{"compound": "Ta", "space_group": "Im3̄m", "system": "N–vacancy complex, vacancies in thermal equilibrium, N₂ partial pressure of 1 bar, neglecting compound formation", "method": "DFT-r2SCAN", "remark": "not checked against measurements", "log10 of the nitrogen solubility (atoms per host atom) at 800 °C": -2.2}